Simulation summary

2H-tungsten disulphide (P6_3/mmc, #194) was studied in r2SCAN, where its magnetic moment per atom equals 0.00 Bohr magnetons per atom.
Ca2Mg(PO4)2 (P21/c) was studied in r2SCAN, where its magnetic moment per atom equals 0.00 Bohr magnetons per atom.
monoclinic RhTi7Si8O28 (C2, #5) was studied in r2SCAN+U (remark: the magnetic order is undecided), where its magnetic moment per atom equals 0.02 Bohr magnetons per atom.
Within r2SCAN+rVV10, tetragonal GdV2O4 (I4_1/amd, #141) (remark: the magnetic order is undecided) is found to have a magnetic moment per atom of 0.00 Bohr magnetons per atom.
rhombohedral YIn3Se6 (R3, #146) was studied in r2SCAN, where its magnetic moment per atom equals 0.00 Bohr magnetons per atom.
tetragonal Cu2InAlS4 (I-4, #82) was studied in HSE06+D3, where its magnetic moment per atom equals 0.00 Bohr magnetons per atom.
TaW4N6 (P63/mcm) was studied in r2SCAN, where its magnetic moment per atom equals 0.00 Bohr magnetons per atom.
Within r2SCAN, hexagonal Na6ZnO4 (P6_3mc, #186) is found to have a magnetic moment per atom of 0.00 Bohr magnetons per atom.
Within HSE06, SrSeO4 (P21/c) is found to have a magnetic moment per atom of 0.00 Bohr magnetons per atom.
Within r2SCAN, CoZn13 (C2/m) is found to have a magnetic moment per atom of 0.00 Bohr magnetons per atom.
tetragonal Fe5Ni4 (I4/mmm, #139) was studied in r2SCAN, where its magnetic moment per atom equals 1.87 Bohr magnetons per atom.
orthorhombic La11In8Ga12ZrO48 (F222, #22) was studied in r2SCAN, where its magnetic moment per atom equals 0.00 Bohr magnetons per atom.
Within r2SCAN+U, tetragonal BaTi4O6 (P4/mmm, #123) is found to have a magnetic moment per atom of 0.00 Bohr magnetons per atom.
Within r2SCAN, cubic FePdSb6 (Pn-3, #201) is found to have a magnetic moment per atom of 0.00 Bohr magnetons per atom.
Within r2SCAN+rVV10, monoclinic La3Pt4Ga7 (C2/m, #12) is found to have a magnetic moment per atom of 0.00 Bohr magnetons per atom.
tetragonal Fe5Si2B (I4/mcm, #140) was studied in PBEsol (remark: the magnetic order is undecided), where its magnetic moment per atom equals 0.96 Bohr magnetons per atom.
triclinic CuIn3Al8Sb12 (P1, #1) was studied in r2SCAN+rVV10, where its magnetic moment per atom equals 0.00 Bohr magnetons per atom.
TiNb4S8 (P63/mmc) was studied in r2SCAN, where its magnetic moment per atom equals 0.01 Bohr magnetons per atom.
Within r2SCAN, cubic Zr4Cu2N (Fd-3m, #227) (remark: the magnetic order is undecided) is found to have a magnetic moment per atom of 0.15 Bohr magnetons per atom.
Within r2SCAN+rVV10, C2Te2F6 (P21/c) is found to have a magnetic moment per atom of 0.00 Bohr magnetons per atom.
Within r2SCAN+rVV10, monoclinic Nb2S3 (P2_1/m, #11) is found to have a magnetic moment per atom of 0.00 Bohr magnetons per atom.
tetragonal Hf2Al (I4/mcm, #140) was studied in r2SCAN, where its magnetic moment per atom equals 0.00 Bohr magnetons per atom.
trigonal Hf3Co8In (P3m1, #156) was studied in r2SCAN, where its magnetic moment per atom equals 0.87 Bohr magnetons per atom.
Within r2SCAN+rVV10, monoclinic CuCrP2Se6 (copper chromium selenophosphate) (C2/c, #15) (remark: the magnetic order is undecided) is found to have a magnetic moment per atom of 0.00 Bohr magnetons per atom.